* amorphous InGaZnO4 (a-InGaZnO4), Zn atom (neighbours O at 1.86, 1.90 and 2.05 Å; nearest metal In at 2.95 Å; 1.92 Å from the defect) at an O vacancy (charge +1; the missing O was bonded to 1 In and 3 Zn; nearest metals Zn at 1.9 Å, Zn at 2.1 Å, In at 2.1 Å, Zn at 2.5 Å and Ga at 3.3 Å): DFT (r2SCAN) (remark: a learned potential made the glass; it may ionize in a larger cell; this form is never the stable one in HSE06) spin-up minus spin-down s-electron count in the atomic PAW sphere 0.034 electrons, p component of the local spin magnetization in the PAW sphere 0.031 electrons, d-orbital spin population in the atom's PAW sphere 0.006 electrons